Calculated properties

## ordered AuAlSe0.5S1.5 in C2, cell parameters taken from Ag2Al2SeS3
HSE06 results
lowest zone-center optical phonon frequency (negative if imaginary): 10.11 cm-1

## In5GaP5As in P3m1, biaxially strained by -2% in the (11-20) plane
r²SCAN results
V/N: 24.6 A^3/atom

## ordered Sn0.25Si0.75 in Pmmn, biaxially strained by -2.25% in the (010) plane
GW (G₀W₀@r²SCAN) results
remark: doubtful
theoretical minimum direct band gap: 0.641 eV

## SrLaIr in P3m1
HSE06 results
V/N: 36.3 A^3/atom

## Ni6Zn2C in Fm-3m
HSEsol results
average DOS within approximately ±0.2 eV of the Fermi level: 0.094 states/eV per atom

## NaAlSe2 in C2/c, biaxially strained by -0.8% in the (001) plane
HISS results
theoretical band gap Eg: 4.07 eV

## In3Al4P7 in R3m, uniaxial ε_[1-100] = +3.6%, ε⊥ = 0
r²SCAN results
lowest zone-center optical phonon frequency (negative if imaginary): 39.42 cm-1

## LiNi2Au9 in P-3m1
MACE-MPA-0 (machine-learned potential) results
C44: 26.28 GPa
νH: 0.383
vL (polycrystal): 3.237 km/s
S-wave velocity of the polycrystalline material: 1.409 km/s
elastic Debye temperature θD: 186.0 K